First-principles data

4H-silicon carbide, chlorine-on-carbon substitution complexed with an arsenic-on-silicon substitution (ClC–AsSi), 4H polytype, charge +1, spin 1/2, on the hexagonal site of C and the hexagonal site of Si, about Cs symmetry, nucleus: Cl with 3 Si at 2.20 to 2.45 Å, part of the defect, 2.45 Å from the atom with the most spin / DD-PBE0 on HSE06 geometries / eQV_zz/h for ³⁵Cl 23.0 MHz / integrated spin magnetization in the atom's Voronoi volume 0.022 electrons
aluminum nitride, magnesium-on-aluminum substitution complexed with a gallium-on-aluminum substitution (MgAl–GaAl), charge 0, spin 1/2, about Cs symmetry, nucleus: Ga with 4 N at 1.92 to 1.96 Å, part of the defect, 1.96 Å from the atom with the most spin / DFT-HSE06 (remark: the isotropic part lacks core polarization) / Fermi contact term for ⁶⁹Ga -95.6 MHz / ⁶⁹Ga anisotropic hyperfine parameter b (A∥ = a + 2b) 2.31 MHz
(101)-oriented alpha-cristobalite SiO₂ with 4.9 Q3 Si-OH surface sites per nm², band of the bend of OH bonded to Si (mixed with the Si-O stretch of OH bonded to Si; the lower in wavenumber of 2 such; 3 modes per cell) at the reacting site after the step Hf-O-H* + TiCl4 → Hf-O-TiCl3* + HCl (earlier: HfCl4 binds at O-H and loses Cl as HCl, then H2O replaces the grafted group's Cl with OH, releasing HCl (three times)), in-plane cell area of 1.6 nm² / DFT-PBEsol (remark: not checked against measurements; the product may have lower forms) / IR intensity per cell with the field normal to the surface 130 km/mol
β-Ga2O3 (C2/m), interstitial O, net spin 1 μB at charge -1 and 0 μB at charge -2, in a metastable form at charge -2 / DD-r2SCAN (remark: one charge is never the lowest (negative U); such values missed their lab check) / vertical photoionisation energy for electron release from charge state -2 3.91 eV
hexagonal niobium disilicide (P6₂22, hexagonal), Sb solute, rich limits from the elemental reference phases or the onset of spontaneous vacancy formation, neglecting secondary compound phases / RPBE on r2SCAN geometries (remark: not checked against measurements) / equilibrium E_a for interstitial diffusion from the ground-state site, Nb-rich 6.00 eV / equilibrium E_a for interstitial diffusion from the ground-state site, Si-rich 5.21 eV
reaction RuCp2* → Ru(Cp)* + (Cp)* on Ru(10-15) precovered with 8.9 CO per nm², in-plane cell area 1.69 nm² / rev-vdW-DF2 (remark: this method missed its lab check on clean surfaces' barriers; the saddle has no imaginary mode on a rigid slab; any barrier to entering the layer is left out) / apparent activation barrier, referenced to the gas-phase reactant -0.73 eV
ordered Hf₀.₅Zr₀.₅O₂ (Pc, monoclinic), yttrium-on-zirconium substitution complexed with a titanium-on-hafnium substitution (YZr–TiHf), polar orthorhombic phase, Hf and Zr in alternate (001) planes, charge 0, spin 1/2, about C1 symmetry, nucleus: Hf with 7 O at 2.09 to 2.25 Å, 2.11 Å from the atom with the most spin / r2SCAN on HSE06 geometries (remark: hardly checked against measurements for such a metal; a lower, rearranged state exists; the isotropic part lacks core polarization) / isotropic hyperfine coupling constant of ¹⁷⁷Hf -14.8 MHz / dipolar ¹⁷⁷Hf hyperfine coupling constant T (A∥ = a_iso + 2T) -0.33 MHz
Si0.5Ge0.5(100)-(2×1), with one Cl on each dimer atom, one impact of a neutral 15 eV Ar atom, incident along the normal, aimed at a point 0.1 Å from the highest atom, which is Cl, on a line that passes 0.10 Å from Cl 2.0 Å above the top and 0.75 Å from Ge at the top, slab at 0 K, at the moment of the greatest force on the projectile / PBEsol on r2SCAN geometries (remark: not checked against measurements; one trajectory, not a mean) / potential energy change ΔE_pot from the resting slab and far-off projectile 7.86 eV